DFT results

InAlN2 (Pna21), (010) surface, 6.6 Å film; HSE06; computed smallest direct gap 2.436 eV; vs expt.: Al0.5In0.5N (alloy, wurtzite, P63mc): optical gap 2.56 eV (film, sputtered on sapphire, degenerate n-type 10^20-10^21 cm-3, Burstein-Moss shifted)